Q: What does r²SCAN+rVV10 give for the reaction HfCl4 → HfCl3* + Cl* on HfO₂(1̄11) (monoclinic, hydroxylated, terminal OH 2.3/nm², bridging OH 2.3/nm²) (1.31 nm² surface unit cell) (remark: other bonds change too)?
A: The length of the new Hf-O bond in the product is 2.24 Å and the length of the new Cl-Hf bond in the product is 2.44 Å.

Task: estimate the PBEsol ΔSCF on r²SCAN+rVV10 geometries result for a surface Zr atom (bonded to 6 O, and to S of the adsorbate; 1.2 Å below the adsorbate-free surface's top heavy atom) beside reacted BuSH (split into C4H9S (on Zr) and H (on O)) on hydroxylated monoclinic ZrO2(-111), with 4.5 bridging OH per nm² (coverage 0.75 per nm²) (remark: its lab check passed, but had no case like this; other products may be lower; less sure for a transition metal in a compound).
Answer: core-level Zr 3d5/2 binding-energy shift (relative to the substrate's own line) -0.07 eV